Simulation summary

r²SCAN+rVV10 run on Pt1 Rh2 Se5 [C2/c] finished: volume = 19.0 Å³/atom
r²SCAN+U run on O10 Tc2 Ti3 [I41md] finished: shear modulus = 105 GPa, Young's modulus = 276 GPa
r²SCAN+rVV10 run on As4 Co2 Fe1 Sn3 [C2/c], spin-paired calculation finished: formation energy = -0.10 eV/atom
r²SCAN+U run on cobalt arsenate (Co3(AsO4)2) [P-1] finished: formation energy = -1.42 eV/atom [expt.: Co3(AsO4)2 (phase not stated): formation enthalpy = -1864.3 kJ/mol (298.15 K)]
r²SCAN+rVV10 run on vanadium pentoxide (V2O5) [Pnma] finished: formation energy = -2.48 eV/atom [expt.: V2O5 (Pmmn): formation enthalpy = -373 kcal/mol (298 K)]
r²SCAN+rVV10 run on Al3 S6 Y1 [Pbca] finished: volume = 20.2 Å³/atom
r2SCAN run on Tl3Ba3HfIrTa4O18 [P-3m1] finished: magnetic moment = 0.00 μB/atom
r²SCAN+rVV10 run on As1 Hg1 Na1 [P-62m] finished: magnetic moment = 0.00 μB/atom
r²SCAN+U run on Co1 Cu1 F7 Sr1 [C2/c] finished: formation energy = -2.66 eV/atom
r2SCAN run on germanium nitride (Ge3N4) [Cmmm] finished: magnetic moment = 0.00 μB/atom
r2SCAN run on LaYO3 [Cm] finished: bulk modulus = 140 GPa
r2SCAN run on delafossite copper scandium oxide [R-3m] finished: density = 4.59 g/cm³, energy above competing phases = 12 meV/atom, cohesive energy = 5.99 eV/atom